Relaxed structures from a DFT study of Ni at the coincidence interface of Rh(111) with N-terminated WC-type TaN(0001)

They can include metastable forms and reference structures, such as a clean host or a free molecule. Learned potentials proposed many of the starting structures, and made any amorphous part.

A slab (N52NiRh95Ta39, net moment 7 μB), relaxed in r2SCAN with the first 42 atoms held:
187
Lattice="10.7495 0 0 -5.3747 9.3093 0 0 0 33.78" pbc="T T F"
Ta 4.554 0.231 13.391
Ta 7.436 0.96 13.391
Ta -0.397 1.681 13.361
Ta 2.486 2.393 13.37
Ta 5.363 3.092 13.391
Ta 8.27 3.801 13.37
Ta 0.41 4.53 13.402
Ta 3.281 5.257 13.361
Ta 6.184 5.95 13.358
Ta -1.655 6.654 13.361
Ta 1.222 7.397 13.37
Ta 4.126 8.129 13.358
Ta -3.707 8.822 13.358
N 9.144 0.483 14.499
N 1.273 1.152 14.492
N 4.922 4.809 14.499
N -2.947 5.472 14.492
N 2.904 6.967 14.492
N 5.784 7.633 14.461
N -2.088 8.299 14.499
N 4.104 1.91 14.599
N 7.043 2.641 14.599
N -0.821 3.291 14.59
N 2.099 4.084 14.59
N -0.048 6.216 14.59
N 0.832 9.04 14.599
Rh 7.085 0.591 16.331
Rh 4.41 0.719 16.331
Rh 3.083 2.949 16.259
Rh 5.859 2.972 16.331
Rh 8.452 3.007 16.259
Rh 0.443 7.636 16.259
Rh 9.723 0.604 16.385
Rh 1.655 0.696 16.383
Rh 0.285 2.982 16.377
Rh 1.813 5.197 16.377
Rh 4.528 5.25 16.385
Rh -0.869 5.412 16.377
Rh 7.215 5.369 16.383
Rh 3.107 7.526 16.383
Rh 5.784 7.633 16.429
Rh -2.273 7.738 16.385
N 9.09 0.481 6.506
N 1.235 1.196 6.505
N 4.129 1.912 6.512
N 7.023 2.629 6.512
N -0.832 3.346 6.51
N 2.062 4.06 6.51
N 4.956 4.776 6.507
N -2.9 5.493 6.505
N -0.004 6.209 6.511
N 2.889 6.926 6.505
N 5.783 7.641 6.499
N -2.072 8.358 6.507
N 0.822 9.074 6.512
Ta 4.545 0.234 7.523
Ta 7.437 0.954 7.522
Ta -0.419 1.67 7.517
Ta 2.474 2.383 7.52
Ta 5.368 3.099 7.522
Ta 8.264 3.819 7.52
Ta 0.409 4.532 7.526
Ta 3.301 5.247 7.517
Ta 6.196 5.965 7.511
Ta -1.657 6.68 7.517
Ta 1.237 7.396 7.52
Ta 4.13 8.114 7.511
Ta -3.725 8.829 7.511
N 9.09 0.477 9.094
N 1.241 1.191 9.093
N 4.134 1.903 9.101
N 7.023 2.618 9.101
N -0.828 3.338 9.1
N 2.061 4.053 9.1
N 4.954 4.764 9.094
N -2.897 5.48 9.093
N -0.003 6.197 9.1
N 2.886 6.918 9.093
N 5.785 7.632 9.087
N -2.065 8.348 9.094
N 0.822 9.067 9.101
Ta 4.545 0.234 10.485
Ta 7.437 0.951 10.485
Ta -0.413 1.668 10.476
Ta 2.48 2.384 10.48
Ta 5.371 3.097 10.485
Ta 8.266 3.811 10.48
Ta 0.41 4.53 10.49
Ta 3.3 5.248 10.476
Ta 6.196 5.959 10.469
Ta -1.657 6.674 10.476
Ta 1.233 7.396 10.48
Ta 4.129 8.114 10.468
Ta -3.721 8.827 10.468
N 9.09 0.48 11.883
N 1.254 1.194 11.875
N 4.136 1.909 11.909
N 7.026 2.614 11.909
N -0.822 3.335 11.899
N 2.061 4.061 11.899
N 4.952 4.764 11.883
N -2.901 5.467 11.876
N -0.01 6.194 11.899
N 2.876 6.93 11.876
N 5.784 7.633 11.864
N -2.064 8.347 11.883
N 0.817 9.068 11.909
Rh 1.728 2.212 18.542
Rh 4.439 2.219 18.527
Rh 7.141 2.2 18.533
Rh -2.258 4.549 18.544
Rh 1.76 6.833 18.543
Rh 0.4 9.177 18.527
Rh -0.96 2.198 18.552
Rh 0.41 4.532 18.564
Rh 3.115 4.513 18.553
Rh 5.816 4.528 18.559
Rh 4.452 6.843 18.57
Rh -3.614 6.876 18.571
Rh -0.927 6.884 18.552
Rh -4.983 9.184 18.57
Rh -2.291 9.215 18.557
Rh 3.079 9.162 18.558
Rh 0.406 1.432 20.74
Rh 3.1 1.429 20.738
Rh 5.783 1.428 20.739
Rh 8.467 1.435 20.74
Rh 4.439 3.748 20.733
Rh -0.937 3.762 20.735
Rh 1.751 3.75 20.734
Rh 7.126 3.755 20.746
Rh -2.271 6.088 20.74
Rh 0.417 6.085 20.734
Rh 3.098 6.078 20.741
Rh -0.925 8.414 20.731
Rh 1.754 8.414 20.739
Rh 5.787 6.08 20.751
Rh -3.617 8.416 20.755
Rh 4.437 8.412 20.751
Rh 1.754 0.657 22.945
Rh 4.443 0.658 22.936
Rh 7.128 0.652 22.948
Rh 9.815 0.657 22.938
Rh 0.412 2.983 22.949
Rh 3.1 2.984 22.943
Rh 5.787 2.982 22.948
Rh 8.477 2.98 22.949
Rh -0.932 5.307 22.949
Rh 4.443 5.311 22.943
Rh 7.133 5.305 22.94
Rh -2.276 7.635 22.943
Rh 0.408 7.636 22.943
Rh 3.097 7.635 22.944
Rh 5.786 7.637 22.947
Rh 1.753 5.309 22.95
Rh -0.933 2.201 25.127
Rh 1.756 2.204 25.125
Rh 4.441 2.203 25.126
Rh 7.128 2.205 25.134
Rh -2.281 4.534 25.127
Rh 0.408 4.533 25.127
Rh 3.1 4.533 25.124
Rh 5.788 4.535 25.125
Rh -3.62 6.872 25.131
Rh -0.938 6.864 25.124
Rh 1.751 6.865 25.125
Rh 4.443 6.863 25.123
Rh -4.953 9.184 25.131
Rh -2.286 9.184 25.131
Rh 0.403 9.191 25.126
Rh 3.1 9.19 25.125
Rh 0.422 1.419 27.274
Rh 3.089 1.42 27.274
Rh 5.782 1.427 27.283
Rh 8.481 1.429 27.281
Rh -0.93 3.76 27.281
Rh 1.755 3.755 27.279
Rh 4.442 3.759 27.278
Rh 7.132 3.765 27.282
Rh -2.28 6.1 27.274
Rh 0.411 6.086 27.279
Rh 3.104 6.087 27.277
Rh 5.794 6.101 27.272
Ni -3.618 8.412 27.259
Rh -0.945 8.41 27.273
Rh 1.757 8.41 27.279
Rh 4.46 8.41 27.272

A slab (N52NiRh96Ta39, net moment 3 μB), relaxed in r2SCAN with the first 42 atoms held:
188
Lattice="10.7495 0 0 -5.3747 9.3093 0 0 0 33.78" pbc="T T F"
Ta 4.554 0.231 13.391
Ta 7.436 0.96 13.391
Ta -0.397 1.681 13.361
Ta 2.486 2.393 13.37
Ta 5.363 3.092 13.391
Ta 8.27 3.801 13.37
Ta 0.41 4.53 13.402
Ta 3.281 5.257 13.361
Ta 6.184 5.95 13.358
Ta -1.655 6.654 13.361
Ta 1.222 7.397 13.37
Ta 4.126 8.129 13.358
Ta -3.707 8.822 13.358
N 9.144 0.483 14.499
N 1.273 1.152 14.492
N 4.922 4.809 14.499
N -2.947 5.472 14.492
N 2.904 6.967 14.492
N 5.784 7.633 14.461
N -2.088 8.299 14.499
N 4.104 1.91 14.599
N 7.043 2.641 14.599
N -0.821 3.291 14.59
N 2.099 4.084 14.59
N -0.048 6.216 14.59
N 0.832 9.04 14.599
Rh 7.085 0.591 16.331
Rh 4.41 0.719 16.331
Rh 3.083 2.949 16.259
Rh 5.859 2.972 16.331
Rh 8.452 3.007 16.259
Rh 0.443 7.636 16.259
Rh 9.723 0.604 16.385
Rh 1.655 0.696 16.383
Rh 0.285 2.982 16.377
Rh 1.813 5.197 16.377
Rh 4.528 5.25 16.385
Rh -0.869 5.412 16.377
Rh 7.215 5.369 16.383
Rh 3.107 7.526 16.383
Rh 5.784 7.633 16.429
Rh -2.273 7.738 16.385
Ni 6.608 4.292 5.698
N 9.115 0.494 6.489
N 1.235 1.194 6.487
N 4.116 1.892 6.514
N 7.028 2.62 6.46
N -0.813 3.341 6.513
N 2.061 4.025 6.493
N 4.948 4.767 6.455
N -2.901 5.494 6.454
N -0.015 6.191 6.5
N 2.904 6.924 6.494
N 5.774 7.654 6.503
N -2.099 8.369 6.489
N 0.811 9.083 6.5
Ta 4.566 0.209 7.528
Ta 7.448 0.927 7.515
Ta -0.422 1.672 7.496
Ta 2.479 2.383 7.498
Ta 0.42 4.561 7.53
Ta 3.275 5.249 7.51
Ta -1.645 6.701 7.51
Ta 1.237 7.392 7.531
Ta 4.099 8.106 7.517
Ta -3.729 8.823 7.49
Ta 5.349 3.067 7.57
Ta 8.299 3.813 7.567
Ta 6.179 5.997 7.562
N 9.075 0.471 9.093
N 1.24 1.19 9.083
N 4.141 1.908 9.11
N 7.021 2.626 9.083
N -0.835 3.342 9.108
N 2.064 4.069 9.098
N 4.962 4.764 9.077
N -2.903 5.476 9.076
N -0.003 6.201 9.105
N 2.884 6.916 9.098
N 5.784 7.625 9.097
N -2.053 8.337 9.094
N 0.825 9.066 9.106
Ta 4.546 0.233 10.485
Ta 7.436 0.952 10.481
Ta -0.415 1.666 10.47
Ta 2.479 2.386 10.475
Ta 5.371 3.098 10.49
Ta 8.265 3.81 10.486
Ta 0.41 4.531 10.491
Ta 3.302 5.249 10.472
Ta 6.197 5.959 10.475
Ta -1.658 6.672 10.472
Ta 1.234 7.396 10.482
Ta 4.128 8.114 10.469
Ta -3.719 8.827 10.463
N 9.09 0.481 11.881
N 1.254 1.194 11.871
N 4.133 1.908 11.91
N 7.025 2.614 11.91
N -0.82 3.333 11.899
N 2.062 4.06 11.896
N 4.951 4.764 11.884
N -2.901 5.467 11.877
N -0.011 6.193 11.899
N 2.877 6.929 11.876
N 5.786 7.637 11.865
N -2.065 8.346 11.881
N 0.817 9.069 11.909
Rh 1.729 2.211 18.543
Rh 4.438 2.217 18.527
Rh 7.142 2.199 18.527
Rh -2.258 4.549 18.544
Rh 1.76 6.832 18.543
Rh 0.4 9.175 18.527
Rh -0.958 2.197 18.552
Rh 0.41 4.53 18.564
Rh 3.116 4.512 18.553
Rh 5.816 4.528 18.558
Rh 4.453 6.843 18.572
Rh -3.614 6.875 18.572
Rh -0.927 6.882 18.553
Rh -4.983 9.183 18.572
Rh -2.29 9.213 18.558
Rh 3.08 9.159 18.558
Rh 0.405 1.431 20.742
Rh 3.101 1.427 20.74
Rh 5.785 1.427 20.732
Rh 8.466 1.433 20.734
Rh 1.752 3.748 20.735
Rh 4.44 3.746 20.733
Rh -0.937 3.76 20.735
Rh 7.127 3.752 20.74
Rh -2.271 6.085 20.742
Rh 0.417 6.082 20.735
Rh 3.098 6.076 20.742
Rh -0.925 8.412 20.734
Rh 1.754 8.412 20.74
Rh 5.788 6.077 20.753
Rh -3.617 8.414 20.753
Rh 4.436 8.41 20.753
Rh 1.755 0.655 22.947
Rh 4.442 0.654 22.943
Rh 7.129 0.65 22.943
Rh 9.819 0.652 22.945
Rh 3.1 2.983 22.944
Rh 5.789 2.979 22.944
Rh 8.476 2.977 22.945
Rh 4.442 5.308 22.945
Rh 7.133 5.305 22.947
Rh -2.276 7.633 22.945
Rh 0.409 7.633 22.944
Rh 3.097 7.632 22.946
Rh 5.787 7.634 22.949
Rh 0.413 2.981 22.951
Rh -0.931 5.304 22.951
Rh 1.753 5.306 22.951
Rh -0.934 2.203 25.127
Rh 1.756 2.205 25.127
Rh 4.443 2.205 25.125
Rh 7.129 2.202 25.125
Rh -2.277 4.528 25.126
Rh 0.41 4.531 25.129
Rh 3.099 4.531 25.126
Rh 5.785 4.529 25.125
Rh -3.62 6.857 25.125
Rh -0.934 6.859 25.126
Rh 1.751 6.86 25.126
Rh 4.44 6.858 25.125
Rh -4.964 9.187 25.126
Rh -2.276 9.187 25.125
Rh 0.408 9.186 25.125
Rh 3.096 9.186 25.125
Rh 0.413 1.427 27.279
Rh 3.1 1.428 27.279
Rh 5.789 1.428 27.279
Rh 8.476 1.428 27.278
Rh -0.93 3.756 27.281
Rh 1.756 3.755 27.281
Rh 4.444 3.755 27.278
Rh 7.133 3.756 27.279
Rh -2.274 6.083 27.279
Rh 0.415 6.082 27.281
Rh 3.102 6.082 27.279
Rh 5.789 6.083 27.277
Rh -3.618 8.409 27.278
Rh -0.929 8.409 27.279
Rh 1.758 8.408 27.279
Rh 4.446 8.409 27.277
